an O vacancy with added N near the interface of amorphous HfO2 on amorphous InGaZn4O7, 1.0 Å into the amorphous HfO2 from interface 1
functional: HISS
remark: one site in one model; includes a wider rearrangement of the stack; not checked against measurements
N binding energy at fixed charge state q = +1 (free-atom reference, positive = bound): 4.74 eV